## fergusonite LaNbO4 (C2/c), Y substituting for Nb, 1 in 4
r2SCAN results
total spin moment per cell: 2 μ_B

## tetragonal Ag$_2$BGaO$_4$ (I$\bar{4}$), nickel atom occupying a silver lattice site (site 2 of 2), 25% Ni-doped
TASK results
total spin moment per cell: 1 μ_B
largest on-site spin moment: 1.048 μ_B

## La2H2Cl3I (P3m1), neutral F interstitial, 32-atom cell
PBEsol+D3(BJ) results
remark: doubtful
total spin moment per cell: 0.000 μ_B
largest on-site spin moment: 0.000 μ_B

## monoclinic Hf$_5$N$_4$O$_6$Zr (Cm), neutral hafnium vacancy (site 4 of 5), simulation box of 32 atoms
r2SCAN results
remark: doubtful
total spin moment per cell: 4 μ_B
largest on-site spin moment: 1.249 μ_B

## chalcopyrite BCuS$_2$, bismuth atom occupying a copper lattice site, 1/8 substitution
SOGGA11 results
remark: doubtful
total spin moment per cell: 0.002 μ_B

## rhombohedral BrHN$_2$Sr$_4$ (R$\bar{3}$m), neutral strontium vacancy (3-fold site), simulation box of 32 atoms
PBEsol results
total spin moment per cell: 2 μ_B
largest on-site spin moment: 0.534 μ_B

## rhombohedral Ba$_3$Cr$_2$S$_6$ (R$\bar{3}$c), strontium atom occupying a barium lattice site, 1/12 substitution
r2SCAN results
remark: not the ground state
total spin moment per cell: 24 μ_B
largest on-site spin moment: 2.999 μ_B

## orthorhombic GaMg$_2$MnN$_4$ (Pmn2$_1$), neutral antisite gallium on the manganese sublattice, simulation box of 32 atoms
r2SCAN results
total spin moment per cell: 4 μ_B
largest on-site spin moment: 1.605 μ_B

## MgAg2SiSSe3 (Cm), Cl substituting for Se (site 1 of 2), 1 in 12
TASK results
total spin moment per cell: 0.992 μ_B
largest on-site spin moment: 0.312 μ_B

## rhombohedral I$_6$In$_2$KY (R3), sulfur atom occupying an iodine lattice site (2-fold site), 1/18 substitution
PBEsol results
total spin moment per cell: 0.997 μ_B
largest on-site spin moment: 0.215 μ_B

## Sr3Ga3Ge2TaO14 (P321), Pb substituting for Ga, 1 in 6
r2SCAN+rVV10 results
total spin moment per cell: 1 μ_B
largest on-site spin moment: 0.175 μ_B

## monoclinic As$_2$Te$_3$, chromium atom occupying a tellurium lattice site (site 3 of 3), 1/18 substitution
SCAN+rVV10 results
remark: doubtful: the moment doesn't fit the electron count, so bands are partly filled on this k-mesh
total spin moment per cell: 2.953 μ_B
largest on-site spin moment: 3.481 μ_B

## trigonal Ba$_3$Bi$_2$Na$_3$Sb (P31m), neutral bismuth self-interstitial, simulation box of 27 atoms
optB86b-vdW results
remark: doubtful
total spin moment per cell: 0.211 μ_B
largest on-site spin moment: 0.035 μ_B

## alpha-O$_3$SiSr (C2/c), indium atom occupying a silicon lattice site (site 1 of 2), 1/6 substitution
PBEsol results
total spin moment per cell: 0.999 μ_B
largest on-site spin moment: 0.152 μ_B

## MgO8Cl2 (P21/c), Se substituting for Cl, 1 in 8
PBEsol results
remark: doubtful: the cell isn't fully relaxed
total spin moment per cell: 1 μ_B
largest on-site spin moment: 0.453 μ_B

## rhombohedral NiO (R$\bar{3}$m), tellurium atom occupying a nickel lattice site, 1/14 substitution
PBEsol+U results
total spin moment per cell: 0.000 μ_B
largest on-site spin moment: 1.725 μ_B

## rhombohedral Bi$_2$CaO$_6$Sn (R3), nitrogen atom occupying an oxygen lattice site (4-fold site), 1/18 substitution
HSE06 results
total spin moment per cell: 1 μ_B
largest on-site spin moment: 0.518 μ_B

## ferroelectric LiNbO$_3$ (R3c), potassium atom occupying a niobium lattice site, 12.5% K-doped
r2SCAN results
total spin moment per cell: 4 μ_B
largest on-site spin moment: 0.821 μ_B

## tetragonal MnN (I4/mmm), oxygen atom occupying a nitrogen lattice site, 1/16 substitution
HSE06 results
remark: doubtful: the result may have an error that comes from the set-up or the analysis
total spin moment per cell: 0.198 μ_B

## BaNpP2O8 (C2/c), neutral Np vacancy, 48-atom cell
PBEsol results
total spin moment per cell: 5 μ_B
largest on-site spin moment: 1.715 μ_B

## monoclinic Cl$_2$FRb (Cm), oxygen atom occupying a fluorine lattice site, 1/9 substitution
vdW-DF-C09 results
total spin moment per cell: 1 μ_B
largest on-site spin moment: 0.403 μ_B

## tetragonal Cl$_4$HNa$_5$ (I4/mmm), neutral sodium vacancy (next to 2 Cl and 4 H), simulation box of 30 atoms
r2SCAN results
total spin moment per cell: 1 μ_B

## monoclinic Ag$_3$As$_2$NO$_7$Sc (Cm), dopants close together
r2SCAN+rVV10 results
total spin moment per cell: 2 μ_B
largest on-site spin moment: 0.817 μ_B

## trigonal F$_6$KNaTi (P312), neutral titanium self-interstitial, simulation box of 27 atoms
PBEsol+SOC results
total spin moment per cell: 3.998 μ_B
largest on-site spin moment: 1.085 μ_B
magnitude of the largest atomic orbital magnetic moment: 0.052 μ_B